Crystal & Symmetry & System & Method & Result \\
\hline
orthorhombic Sr$_{4}$AgCu$_{3}$ & Pmm2, orthorhombic & uniaxial strain ε = +1% along [100] & r2SCAN meta-GGA & electronic DOS in a window of about ±0.2 eV centered on the Fermi energy 0.539 states/eV per atom; energy relative to the unstrained structure 0.117 meV/atom; axial stress under uniaxial loading (tensile positive) 0.289 GPa \\
monoclinic TlInSe & C2/m, monoclinic & - & LDA (VWN) & electronic DOS in a window of about ±0.2 eV centered on the Fermi energy 0.192 states/eV per atom \\
tetragonal CdSc$_{2}$Zr & P4/mmm, tetragonal & under biaxial strain of +1.5% in the (001) plane & WC & electronic DOS in a window of about ±0.2 eV centered on the Fermi energy 1.046 states/eV per atom; average Fermi velocity 2.339 10⁵ m/s \\
Ba3GeAlSn2 & Imm2 & - & r²SCAN+D3(BJ)-ATM+SOC & electronic DOS in a window of about ±0.2 eV centered on the Fermi energy 0.463 states/eV per atom \\